Calculated properties

When cadmium thiogallate (CdGa₂S₄) (under 6 GPa pressure) is calculated with PBEsol, the bulk modulus B_0 is 68 GPa.
When hcp rhenium in P6₃/mmc is calculated with PBE+rVV10L (remark: without LO-TO splitting), the highest optical phonon frequency at Γ is 114 cm⁻¹.
When Al₂N₃Sc in I4̄m2 (uniaxial [110] strain of -1.5%, laterally clamped) is calculated with SevenNet-0 (machine-learned potential), the strain energy is 2.003 meV per atom and the σ (uniaxial, tension positive) is -3.599 GPa.
We ran PET-MAD-S 1.6 (machine-learned potential) on Al₂InN₄Sc in R3̄m and found that its volume per atom is 10.1 Å^3/atom.